DFT results

GaN (gallium nitride), point defect Ce_Ga
functional: r²SCAN with HSE06 band edges
remark: a further charge may be stable; not checked against measurements
highest thermodynamically stable charge state: 1 e
lowest charge state that is stable: 0.00 e

polar orthorhombic zirconia, point defect Pd_i
functional: r²SCAN with HSE06 band edges
remark: a further charge may be stable; a lower state may be missing
highest thermodynamically stable charge state: 4 e
lowest charge state that is stable: 0.00 e

rhombohedral molybdenum disulfide, point defect Mg_i
functional: HSE06
remark: a lower state may be missing; a further charge may be stable; this method missed its lab check
highest thermodynamically stable charge state: 2 e
lowest charge state that is stable: 0.00 e

cubic cadmium sulfide in F-43m, cubic, point defect Cu_i
functional: HSE06
remark: a lower state may be missing; this method missed its lab check
highest thermodynamically stable charge state: 1 e
lowest charge state that is stable: 0.00 e

beta-Ga2O3 in C2/m, Pb on Ga's site, on the 4i site with 6 O neighbours at a mean 2.00 Å
functional: DD-RSH-CAM
remark: a further charge may be stable; this method missed its lab check
highest thermodynamically stable charge state: 1 e
lowest charge state that is stable: -1 e

Se-substitutional F in freestanding ML 2H-MoSe2
functional: dielectric-dependent range-separated hybrid r²SCAN
q_max (stable charge states): 1 e
stable charge state, min.: -1 e

an adatom of Ag on free-standing monolayer phosphorene
functional: dielectric-dependent range-separated hybrid r²SCAN
q_max (stable charge states): 1 e
stable charge state, min.: -1 e

HfZrO4 (HZO) in P-1, triclinic, point defect N_i, ordered alloy
functional: DD-RSH-CAM
remark: a lower state may be missing; a further charge may be stable; this method missed its lab check
highest thermodynamically stable charge state: 3 e

AlN (aluminum nitride), point defect Cl_i
functional: r²SCAN with HSE06 band edges
remark: a lower state may be missing; a further charge may be stable
highest thermodynamically stable charge state: 1 e
lowest charge state that is stable: -1 e

MgO in Fm-3m, Ge on Mg's site
functional: DD-RSH-CAM
remark: a further charge may be stable
highest thermodynamically stable charge state: 2 e
lowest charge state that is stable: 0.00 e

cubic BAs in F-43m, N on As's site
functional: DD-RSH-CAM
remark: a charge may not be stable
highest thermodynamically stable charge state: 0.00 e
lowest charge state that is stable: -1 e

HfO2 in Pca21, B on Hf's site
functional: HSE06
remark: the carriers may be the host's own; a charge may not be stable; not checked against measurements
highest thermodynamically stable charge state: 3 e